Simulation summary

Ca4PdCu3 (Pmm2); r2SCAN; lightness in the CIE L*a*b* color space: 83; a* coordinate in CIELAB color space: -2; CIELAB b* (+ yellow, − blue): 12; CIELAB chroma C*: 12
Sc$_4$Rh$_5$In (P4/mmm); r2SCAN; lightness in the CIE L*a*b* color space: 72; a* coordinate in CIELAB color space: 5; CIELAB b* (+ yellow, − blue): 14; CIELAB chroma C*: 15
Sr$_3$Ca$_3$Pd$_4$ (Amm2); r2SCAN; lightness in the CIE L*a*b* color space: 77; a* coordinate in CIELAB color space: 1; CIELAB b* (+ yellow, − blue): 5; CIELAB chroma C*: 5
SrCo$_4$Ge$_6$ (I-42m); r2SCAN; lightness in the CIE L*a*b* color space: 79; a* coordinate in CIELAB color space: -2; CIELAB b* (+ yellow, − blue): 4; CIELAB chroma C*: 4
AlZr$_6$N$_4$ (Cmcm); r2SCAN; lightness in the CIE L*a*b* color space: 76; a* coordinate in CIELAB color space: 4; CIELAB b* (+ yellow, − blue): 1; CIELAB chroma C*: 4
La2RhSi (Amm2); r2SCAN; lightness in the CIE L*a*b* color space: 78; a* coordinate in CIELAB color space: -1; CIELAB b* (+ yellow, − blue): 4; CIELAB chroma C*: 4
Bi$_3$Te$_2$Se (P-3m1); r²SCAN+rVV10; lightness in the CIE L*a*b* color space: 85; a* coordinate in CIELAB color space: -1; CIELAB b* (+ yellow, − blue): -5; CIELAB chroma C*: 5
Tm$_2$Ni$_2$Al (Immm); r2SCAN; lightness in the CIE L*a*b* color space: 79; a* coordinate in CIELAB color space: 1; CIELAB b* (+ yellow, − blue): 3; CIELAB chroma C*: 3
NbCoIrGa (I-4m2); r2SCAN; lightness in the CIE L*a*b* color space: 79; a* coordinate in CIELAB color space: 3; CIELAB b* (+ yellow, − blue): -2; CIELAB chroma C*: 3
La$_4$NiPd$_3$ (Pmm2); r2SCAN; lightness in the CIE L*a*b* color space: 76; a* coordinate in CIELAB color space: 0.00; CIELAB b* (+ yellow, − blue): 6; CIELAB chroma C*: 6
YNiGa$_2$ (Cmcm); r2SCAN; lightness in the CIE L*a*b* color space: 77; a* coordinate in CIELAB color space: 4; CIELAB b* (+ yellow, − blue): 6; CIELAB chroma C*: 7
TiPdAg (I4mm); r2SCAN; lightness in the CIE L*a*b* color space: 74; a* coordinate in CIELAB color space: 3; CIELAB b* (+ yellow, − blue): 2; CIELAB chroma C*: 3
CaLa$_2$ScSe$_4$ (P2/m); r²SCAN+rVV10; lightness in the CIE L*a*b* color space: 45; a* coordinate in CIELAB color space: 7; CIELAB b* (+ yellow, − blue): 12; CIELAB chroma C*: 14
AgPu$_2$S$_4$ (Fd-3m); r²SCAN+rVV10; lightness in the CIE L*a*b* color space: 56; a* coordinate in CIELAB color space: 3; CIELAB b* (+ yellow, − blue): -2; CIELAB chroma C*: 3
Ni$_2$NbSb (P6$_3$/mmc); r2SCAN; lightness in the CIE L*a*b* color space: 78; a* coordinate in CIELAB color space: 2; CIELAB b* (+ yellow, − blue): 0.00; CIELAB chroma C*: 2
Y$_2$Ni$_2$Al (C2/c); r2SCAN; lightness in the CIE L*a*b* color space: 79; a* coordinate in CIELAB color space: 2; CIELAB b* (+ yellow, − blue): 2; CIELAB chroma C*: 3
TiNb$_2$Au (P4/mmm); r2SCAN; lightness in the CIE L*a*b* color space: 83; a* coordinate in CIELAB color space: 1; CIELAB b* (+ yellow, − blue): 4; CIELAB chroma C*: 4
Sc4IrAg3 (R-3m); r2SCAN; lightness in the CIE L*a*b* color space: 70; a* coordinate in CIELAB color space: 6; CIELAB b* (+ yellow, − blue): 9; CIELAB chroma C*: 10
HfZrPt (P4/mmm); r2SCAN; lightness in the CIE L*a*b* color space: 82; a* coordinate in CIELAB color space: 1; CIELAB b* (+ yellow, − blue): 4; CIELAB chroma C*: 4
BaNiAuGa2 (P4/nmm); r2SCAN; lightness in the CIE L*a*b* color space: 81; a* coordinate in CIELAB color space: 1; CIELAB b* (+ yellow, − blue): 7; CIELAB chroma C*: 7
BaZnSn (P-6m2); r2SCAN; lightness in the CIE L*a*b* color space: 66; a* coordinate in CIELAB color space: 11; CIELAB b* (+ yellow, − blue): -9; CIELAB chroma C*: 14
ScMgZrZn (F-43m); r2SCAN; lightness in the CIE L*a*b* color space: 76; a* coordinate in CIELAB color space: 3; CIELAB b* (+ yellow, − blue): -4; CIELAB chroma C*: 6
La$_3$Mg$_4$Cu$_4$ (Immm); r2SCAN; lightness in the CIE L*a*b* color space: 85; a* coordinate in CIELAB color space: -1; CIELAB b* (+ yellow, − blue): 6; CIELAB chroma C*: 6
W2MnB2 (P4/mbm); r2SCAN; lightness in the CIE L*a*b* color space: 78; a* coordinate in CIELAB color space: 1; CIELAB b* (+ yellow, − blue): 4; CIELAB chroma C*: 4